Calculated properties

Cd(OH)(H₂O)₂-TeH + H₂O₂ reaction in water (Cd–Te bond oxidation, cluster model of CdTe), 3 further explicit waters, etchant at 1 mol/L, multistep oxidation by ωB97M-V/SMD//B3LYP-D4 (remark: this method missed its lab check; a structure keeps a stray imaginary mode; includes the metal's uptake of water; the metal may hold too few waters) => electronic energy of the fourth transition state relative to the separated reactants (Te-O forms and 2 H transfers) -213.3 kJ/mol, electronic energy of the fourth intermediate relative to the separated reactants (with the bond whole and a new group other than water on the metal after the oxidant has split) -241.0 kJ/mol, electronic energy of the fifth transition state relative to the separated reactants (H transfer) -237.2 kJ/mol, electronic energy of the fifth intermediate relative to the separated reactants (with the bond whole and a new group other than water on the metal after the oxidant has split) -254.8 kJ/mol, electronic energy of the sixth transition state relative to the separated reactants (2 H transfers) -219.4 kJ/mol, electronic energy of the sixth intermediate relative to the separated reactants (with the bond whole and a new group other than water on the metal after the oxidant has split) -255.0 kJ/mol
bare Cu(111), N atom (bonded to H and 2 C, and to Cu of the surface) of intact adsorbed HNEt2, coverage 1.14 per nm² by r2SCAN ΔSCF on r2SCAN+rVV10 geometries (remark: its lab check passed, but had no case like this) => core-level N 1s binding energy (from the Fermi level, calibrated to one measured line) 399.54 eV
monoclinic zirconium dioxide [#14], complex formed by a Ga substitutional on Zr and a Ti substitutional on Zr (Ga_{Zr}–Ti_{Zr}), charge -1, atom: Ti with 7 O at 1.88 to 2.40 Å, part of the defect by DFT-r2SCAN => Bader charge of Ti (ground state) 2.32 e
bilayer of PtSSe (S-Pt-Se from the bottom) on PtSSe (Se-Pt-S from the bottom) in AcB BcA stacking, sites lettered from the bottom, anions in capitals by DFT (LDA) (remark: not checked against measurements) => energy relative to AcB CaB stacking 137.11 meV per unit cell, interlayer spacing between the facing atomic planes 3.590 Å
hydroxylated α-Al2O3(0001), with 15.3 bridging OH per nm², Ga atom (in CH3Ga; bonded to C, and to 3 O of the surface) of the adsorbed product of the step O-H* + O-GaMe2* → (O)2GaMe* + CH4 (earlier: GaMe3 binds at O-H and loses Me as CH4), coverage 0.73 per nm² by r2SCAN ΔSCF on r2SCAN+rVV10 geometries (remark: not checked against measurements; the product may have lower forms) => core-level Ga 2p3/2 binding-energy shift (relative to Ga bonded to 3 C in gaseous GaMe3) -1.95 eV, initial-state part of the Ga 2p3/2 shift (relative to Ga bonded to 3 C in gaseous GaMe3) -1.33 eV, final-state (screening) part of the Ga 2p3/2 shift (relative to Ga bonded to 3 C in gaseous GaMe3) -0.62 eV
amorphous indium-zinc oxide (1:2 In:Zn), O atom (of a hydroxyl; neighbours In at 2.17 Å (which has 5 O), In at 2.33 Å (6 O), In at 2.34 Å (5 O); H at 0.970 Å; 0.97 Å from the defect) at interstitial H (charge +1; as a hydroxyl; nearest metals In at 2.5 Å, In at 2.5 Å, In at 2.6 Å, In at 2.7 Å and In at 3.5 Å) by LAK ΔSCF on r2SCAN geometries (remark: a learned potential made the glass; includes a lasting rearrangement of the glass; without the cell's charged background, about 0.2 eV higher per unit of positive charge) => core-level O 1s binding-energy shift (relative to its element's mean in the defect-free film) 1.97 eV
bilayer of H-MoSeTe (Se-Mo-Te from the bottom) in AbA CbC stacking, sites lettered from the bottom, anions in capitals by HSE06 on r2SCAN+rVV10 geometries (remark: not checked against measurements) => valence band maximum relative to the vacuum above (at K) -4.424 eV, share of the valence band maximum on layer 1 from the bottom 99 %, share of the valence band maximum on layer 2 from the bottom 1 %, conduction band minimum relative to the vacuum above (at K) -3.372 eV, share of the conduction band minimum on layer 1 from the bottom 0.00 %, share of the conduction band minimum on layer 2 from the bottom 100 %
a shorted capacitor of wurtzite ZnO (0001) between MoSi2(110) electrodes, 8 cation planes thick, tetragonal MoSi2 strained to fit the film, abrupt single-domain model by PBEsol on r2SCAN+rVV10 geometries (remark: the same calculation in r2SCAN+rVV10 missed its lab check; the electrode is strained by up to 5.6%; carriers spilled into the film in r2SCAN+rVV10, so barriers and fields reflect a pinned band edge, not the interface; includes any change in the interface's bonding) => change in the electron barrier on polarization switching (pointing away from the electrode minus toward it) -0.70 eV
Ge–O bond rupture upon HF₂⁻ attack on the Ge-silicate model compound GeF₃-OSi(OH)₃ in aqueous media, 3 further explicit waters, etchant at 1 mol/L, associative path by ωB97M-V/C-PCM//B3LYP-D4 (remark: this method missed its lab check; no saddle was found, so a constrained structure stands in for it) => Gibbs energy of the first transition state relative to the separated reactants (Ge-F forms and H transfer, 25 °C) 7.0 kJ/mol
second transition state in the aqueous oxidation of the Si-Ge bond of SiH3-GeH3 (a cluster model of SiGe) by H2O2 with F⁻, 3 further explicit waters, etchant at 1 mol/L, its parts already together, multistep oxidation; at this point: Ge-O forms, Si-Ge breaks, O-O breaks and H transfer by B3LYP-D4/C-PCM => Si-Ge distance (bond to the leaving group) 2.508 Å, magnitude of the imaginary frequency 566 cm-1
carbon (C) [#227], Ir at a substitutional site (Ir_{C}), net spin 1 μB at charge 0 and 0 μB at charge -1 by DD-r2SCAN (remark: such values missed their lab check) => relaxation energy (charge 0, from the geometry of charge -1) 0.23 eV, Huang Rhys factor (charge 0, from the geometry of charge -1) 8.9, effective phonon energy (charge 0, along the 0/-1 configuration coordinate) 25 meV, relaxation energy (charge -1, from the geometry of charge 0) 0.26 eV, Huang Rhys factor (charge -1, from the geometry of charge 0) 9.3, effective phonon energy (charge -1, along the 0/-1 configuration coordinate) 28 meV
Ta₃N₅ with an amorphous structure, reaction Ta-N + HBr → Ta-Br + H-N of one molecule with one Ta-N bond, at one 1.9 Å bond picked for a low transition state, with the attacked Ta bonded to 6 N, and the leaving N to 2 Ta at an angle of 145° to the bond, in the product by r2SCAN+rVV10 (remark: a learned potential made the glass; other bonds change too; the molecule splits at another bond first; the attacked bond doesn't fully break) => distance from the attacked Ta to the leaving N 2.15 Å, distance from the attacked Ta to the molecule's Br 2.62 Å, distance from the molecule's Br to the transferred H 2.78 Å, distance from the leaving N to the transferred H 1.03 Å
aqueous conversion of [Mo(HPO4)(H2O)5]⁺ (octahedral, quartet, ligand bound by 1 phosphoryl O, protonated at phosphoryl O) to [Mo(HPO4)(H2O)4]⁺ (octahedral, quartet, ligand bound by 2 phosphoryl O, protonated at phosphoryl O), balanced by liquid water; ligand, in any protonation state: phosphate by LC-ωPBE-D3(BJ)/SMD//B3LYP-D4 with no outer waters (remark: not checked against measurements) => standard Gibbs energy change at 25 °C 14.2 kJ/mol
ligand redistribution Al(CH₃)₂Cl(g) + SnCl₄(g) → Al(CH₃)Cl₂(g) + Sn(CH₃)Cl₃(g) by transition-state theory with Eckart tunneling on ωB97M-V//ωB97X-D3(BJ) (remark: not checked against measurements; overstated, as the saddle lies below the reactants) => log10 of the rate constant in cm³ molecule⁻¹ s⁻¹ (100 °C, high-pressure limit) -15.6, log10 of the rate constant in cm³ molecule⁻¹ s⁻¹ (200 °C, high-pressure limit) -15.5, log10 of the rate constant in cm³ molecule⁻¹ s⁻¹ (300 °C, high-pressure limit) -15.4, log10 of the rate constant in cm³ molecule⁻¹ s⁻¹ (400 °C, high-pressure limit) -15.3
aqueous [Te(H3SiO4)(OH)3(H2O)], square pyramidal, singlet, ligand bound by 1 O, protonated at O ×3; ligand, in any protonation state: silicate by B3LYP-D4/C-PCM with 12 explicit outer waters => mean bond length from Te to the ligand's O 2.095 Å, mean bond length from Te to hydroxide 2.004 Å, mean bond length from Te to water 2.789 Å, number of hydrogen bonds donated to the outer waters 6, number of hydrogen bonds accepted from the outer waters 5
(101)-oriented alpha-cristobalite SiO₂ with 4.9 Q3 Si-OH surface sites per nm², band of the antisymmetric deformation of CH3 bonded to C (6 modes per cell) at the reacting site after the step O-H* + Hf(OEt)4 → O-Hf(OEt)3* + EtOH, 1.6 nm² cell by rev-vdW-DF2 (remark: such values missed their lab check in r2SCAN+rVV10; the product may have lower forms) => harmonic wavenumber (intensity-weighted mean) 1430 cm-1
polar orthorhombic (Pca21) HfO2 with Sr on 3.12% of the cation sites and Nb on 6.25% of the cation sites, stress-free, one quasi-random Hf29Nb2SrO64 cell, uniform polarization reversal through the tetragonal structure by DFT (LDA) (remark: the same calculation in r2SCAN+rVV10 missed its lab check; real films switch at far lower fields) => intrinsic coercive field from the path's steepest slope (forward) 15.7 MV/cm, intrinsic coercive field from the path's steepest slope (backward) 15.5 MV/cm
ZnO (P63mc) with Y on 1.39% of the Zn sites (5.9×10²⁰ cm⁻³), periodic array of neutral dopants, at the undoped r2SCAN lattice, no spin-orbit coupling by DFT-r2SCAN (remark: the same calculation in HSE06 missed its lab check) => calculated change in the band gap on doping (between the host-like band edges) 0.023 eV
the gas-phase protolysis SiCl4 + CH3C(O)OH → SiCl3OC(CH3)(O) + HCl by transition-state theory with Eckart tunneling on PW6B95-D3(BJ)//ωB97X-D3(BJ) (remark: the same calculation in ωB97M-V missed its lab check on rates; part of the path wasn't followed, so the barrier may be higher) => log10 of the rate constant in cm³ molecule⁻¹ s⁻¹ (100 °C, high-pressure limit) -23.5, log10 of the rate constant in cm³ molecule⁻¹ s⁻¹ (200 °C, high-pressure limit) -21.7, log10 of the rate constant in cm³ molecule⁻¹ s⁻¹ (300 °C, high-pressure limit) -20.5, log10 of the rate constant in cm³ molecule⁻¹ s⁻¹ (400 °C, high-pressure limit) -19.6
hafnium diboride (HfB₂) [#191], one N atom captured by the Hf monovacancy, N next to 2 B by DFT-r2SCAN => shortest N-B distance 1.53 Å, distance of N from the nearest ideal Hf site (a vacated one) 1.30 Å
a single Ti adatom on one layer of pseudomorphic Ti on Ta(110) by transition-state theory on r2SCAN+rVV10 with PBEsol's prefactor (remark: not checked against measurements; functionals disagree on its spin; the added element's arrangement is assumed) => rate per path of hopping in the easiest direction (25 °C) 5.3e+09 s⁻¹, rate per path of hopping in the easiest direction (100 °C) 1.8e+10 s⁻¹, rate per path of hopping in the easiest direction (250 °C) 7.6e+10 s⁻¹
amorphous HfO₂ with 6.7 F atoms/nm², surface Hf atom (bonded to 5 O and F, and to F of the adsorbate; 3.4 Å below the adsorbate-free surface's top heavy atom) beside intact adsorbed CHF3, coverage 0.84 per nm² by PBEsol ΔSCF on r2SCAN+rVV10 geometries (remark: its lab check passed, but had no case like this; one small patch, and a learned potential made the glass; the surface is metastable, as it has a lower form; less sure for a transition metal in a compound) => core-level Hf 4f7/2 binding-energy shift (relative to the substrate's own line) 0.71 eV
intermediate complex in the gas-phase insertion reaction of WF₆ with GeH₂ forming W(GeH₂F)F₅, singlet, with both the old and the new bonds by PBE0-D3(BJ)//ωB97X-D3(BJ) (remark: not checked against measurements) => enthalpy at 298 K relative to the separated reactants -63.0 kJ/mol
gaseous ZnCl(acac), name: (acetylacetonato)chlorozinc by G0W0@ωB97X-D3(BJ)//ωB97X-D3(BJ) (remark: not checked against measurements) => binding energy of occupied level 14 (counted from the highest, with levels of like energy grouped) 15.8 eV, binding energy of occupied level 15 (counted from the highest, with levels of like energy grouped) 16.1 eV, binding energy of occupied level 16 (counted from the highest, with levels of like energy grouped) 16.6 eV, binding energy of occupied level 17 (counted from the highest, with levels of like energy grouped) 17.0 eV, binding energy of occupied level 18 (counted from the highest, with levels of like energy grouped) 17.4 eV, binding energy of occupied level 19 (counted from the highest, with levels of like energy grouped) 17.4 eV